DFT results

At the PBE0-D3(BJ) level, gaseous SnMe3(GeH3) shows a dipole moment μ of 1.14 D, an ε_HOMO of -7.24 eV, a calculated HOMO-LUMO energy gap of 6.78 eV, a ZPVE of 343.6 kJ mol⁻¹, a standard-state entropy at 298 K of 442 J/(mol K) and a harmonic wavenumber of the most intense infrared absorption of 765 cm⁻¹.
According to r²SCAN+rVV10//rev-vdW-DF2, CH3CH2CH3/C49-TiSi2(021) (Si-terminated, a < c < b) (remark: the same calculation in rev-vdW-DF2 missed its lab check on binding energies) has an adsorption free energy in the harmonic approximation at 200 °C and 10 Pa of 0.78 eV, an adsorption free energy in the harmonic approximation at 300 °C and 10 Pa of 0.98 eV and an adsorption free energy in the harmonic approximation at 400 °C and 10 Pa of 1.19 eV.
At the PBE0-D3(BJ) level, the gas-phase reaction Ga(NEtMe)3 + NH3 → Ga(NH2)(NEtMe)2 + HNEtMe (remark: not checked against measurements; the saddle lies below the separated products; the reactants first form a complex; the barrier from the reactants' complex may be much higher) shows a one-step barrier height in enthalpy at 298 K with respect to the free reactants of -17.1 kJ mol⁻¹ and an Eyring activation entropy of one step at 298 K and 1 bar, with separated reactants as reference of -163 J/(mol K).
According to r2SCAN, F segregated at the Σ9 (114)[1-10] symmetric tilt grain boundary in bcc W (0.85 nm² per solute atom) (remark: not checked against measurements) has a ΔE_seg,FS from substitutional bulk W, solute in as-cleaved position, negative if bound of -7.29 eV.
At the r2SCAN level, a Ga atom (bonded to 4 O; 2.76 Å from the defect) at an O vacancy (charge +2; the missing O was bonded to 1 In, 1 Ga and 2 Zn; nearest metals In at 2.3 Å, Zn at 2.4 Å, Zn at 2.5 Å, Ga at 2.8 Å and Zn at 3.4 Å) in amorphous InGaZnO4 with a low mass density of 5.24 g cm⁻³ (remark: such values missed their lab check; a learned potential made the glass) shows a quadrupole interaction constant C_Q of the ⁷¹Ga nucleus of -26.8 MHz and a quadrupolar asymmetry of 0.35.
According to HSE06, ScCo2Si2 in I4/mmm (r2SCAN structure) has a ρλ along the a axis at constant λ of 19.8 ×10⁻¹⁶ Ω m², a c-axis ρ₀λ figure of merit in the constant-mean-free-path approximation of 9.94 ×10⁻¹⁶ Ω m² and a ρλ product (constant mean free path, from the direction-averaged conductivity) of 14.9 ×10⁻¹⁶ Ω m².
At the r²SCAN+rVV10//rev-vdW-DF2 level, Al–I bond cleavage (Al(N(CH3)2)2I* → Al(N(CH3)2)2* + I*) on the Al/Sc termination of Al3Sc(111) (remark: the same calculation in rev-vdW-DF2 missed its lab check; no saddle, as the path falls straight to the products) shows a maximum energy along the proposed reaction path, relative to the adsorbed reactant of 0.08 eV and an Ea,app along the proposed path (gas-phase reactant as reference) of -2.22 eV.
At the transition-state theory on optB88-vdW//r²SCAN+rVV10 level, bis(cyclopentadienyl)dihydridomolybdenum adsorbed on a full inhibitor layer of (dimethylamino)trimethylsilane (bound by SiMe3(NMe2) → SiC5H14N* + ½ H2; 2.0 per nm²), less one molecule per cell, on bare Mo(110) (1.54 nm² cell) (remark: not checked against measurements; with estimated vibrations) shows an Ea(molecular desorption, 250 °C) in the Arrhenius rate law of 2.73 eV, a log10 k_des (k_des in s⁻¹) for desorption of the intact molecule at 150 °C of -14.1, a log10 k_des (k_des in s⁻¹) for desorption of the intact molecule at 250 °C of -7.8 and a log10 k_des (k_des in s⁻¹) for desorption of the intact molecule at 350 °C of -3.6.